Simulation summary

Within vdW-DF, sulfur-site chlorine in thiospinel Ti2CuS4 (Fd-3m, no. 227) (x_Cl = 12.5%) (remark: doubtful) is found to have a DOS near E_F (about ±0.4 eV) of 0.684 states/eV per atom.
Within GGA-PBE, gallium-site zinc (site 4 of 4) in AlGa4InSb6 (P3m1, no. 156) (1 of 12 replaced) is found to have a lattice constant a of 4.444 angstrom, a lattice parameter c of 21.78 angstrom, an average nearest-neighbor distance at the 4-coordinate dopant site of 2.673 angstrom and a relative change in mean atomic volume of -0.402 %.
The (001) face of rock-salt SrO (Fm-3m, no. 225) (13.0-Å-thick slab) was studied in GGA-PBEsol (remark: doubtful: it includes the strain energy of another functional's geometry), where its surface energy equals 0.60 J/m2.
Within GGA-PBEsol, the (100) face of Sn4CuAu3 (C2/m, no. 12) (10.8-Å-thick slab) is found to have a mean distance to the closest neighbouring atom of 2.639 angstrom, a vertical distance between the film's topmost and bottommost nuclei of 10.18 angstrom and a minimum interatomic distance of 2.561 angstrom.